{"compound": "bare Si(001) slab with the (2×1) reconstruction", "system": "gain peak (mostly the Si-H stretch of SiH bonded to three Si) in the infrared difference spectrum (after less before, reacting groups only, field normal to the surface, 20 cm-1 line width) of the step BH3(g) → BH2* + H* (at neighbouring atoms of two dimers in one row (bare Si and bare Ge)), simulation cell of 2.4 nm²", "method": "r2SCAN+rVV10", "remark": "the product may have lower forms", "harmonic wavenumber [cm-1]": 2159}
{"compound": "amorphous Si3N4 with 4.3 NH2 and 4.3 NH per nm²", "system": "band of the Si-N stretch of NH bonded to two Si (mixed with the rock of NH2 bonded to Si; bend of NH bonded to two Si; one mode per cell), 1.2 nm² cell", "method": "PBEsol", "remark": "such values missed their lab check in r2SCAN+rVV10; one small patch, and a learned potential made the glass; less sure, as it couples to atoms that were held", "harmonic wavenumber [cm-1]": 872}
{"compound": "hydroxylated α-Al2O3(0001) surface with 15.3 bridging OH groups per nm²", "system": "band of the O-H stretch of hydrogen-bonded OH bonded to two Al (the lower in wavenumber of 2 such; one mode per cell) at the reacting site after the step O-H* + O-MoF5* → (O)2MoF4* + HF (earlier: MoF6 binds at O-H and loses F as HF), simulation cell of 1.4 nm²", "method": "rev-vdW-DF2", "remark": "such values missed their lab check in r2SCAN+rVV10; the product may have lower forms", "harmonic wavenumber [cm-1]": 3434}
{"compound": "alpha-quartz SiO2", "space_group": "P3221, #154", "system": "complex of carbon at the silicon position and aluminum at the silicon position, charge -1, C1 symmetry, local vibrational mode: the highest of 5, mainly a stretch of O-C", "method": "PBEsol at r2SCAN's lattice", "remark": "its lab check passed, but had no case like this; may lie within the host's longitudinal optical band", "harmonic wavenumber [cm-1]": 1252}
{"compound": "4H-SiC", "system": "complex of titanium at the silicon position and carbon on the silicon site, 4H polytype, charge 0, C1 symmetry, local vibrational mode: the 2nd highest of 5 found about its light atoms, mostly of atoms other than the defect's C, in a phonon gap", "method": "RPBE at r2SCAN's lattice", "remark": "its lab check passed, but had no case like this; the defect has a further local mode, which wasn't calculated", "harmonic wavenumber [cm-1]": 700}
{"compound": "H-terminated Ge(110) (apart from the reaction site)", "system": "band of the bend of GeH bonded to three Ge (4 modes per cell) at the reacting site after the step SiH4(g) → SiH3* + H* (at two bonded surface atoms (bare Ge and bare Ge)), simulation cell of 1.4 nm²", "method": "rev-vdW-DF2", "remark": "the product may have lower forms", "harmonic wavenumber (intensity-weighted mean) [cm-1]": 543}
{"compound": "bare AlN(10-10)", "system": "band of the Mo-O stretch of O bonded to Al and Mo (mixed with the Al-O stretch of O bonded to Al and Mo; one mode per cell) at the reacting site after the step MoO2Cl2 → MoO2Cl* + Cl*, 0.9 nm² cell", "method": "r2SCAN+rVV10", "remark": "the product may have lower forms", "harmonic wavenumber [cm-1]": 801}
{"compound": "clean monoclinic HfO2(-111) surface", "system": "band of the rock of CH3 bonded to Si (the highest in wavenumber of 3 such; 3 modes per cell) at the reacting site after the step SiMe3(NMe2) → SiMe3* + NMe2*, simulation cell of 1.3 nm²", "method": "rev-vdW-DF2", "remark": "such values missed their lab check in r2SCAN+rVV10; the product may have lower forms", "harmonic wavenumber (intensity-weighted mean) [cm-1]": 828}